Calculated properties

compound & symmetry & method & elastic constant C44 [GPa] & highest zone-centre vibration of the computed cell [cm⁻¹] & Poisson's ratio (Hill average) & longitudinal speed of sound in a polycrystal [km/s] & transverse speed of sound in a polycrystal [km/s] & elastic Debye temperature [K] \\
\hline
MgO$_3$Os & R$\bar{3}$c & MACE-MPA-0 (machine-learned potential) & 62.28 & 607.1 & 0.374 & 5.448 & 2.443 & 373.5 \\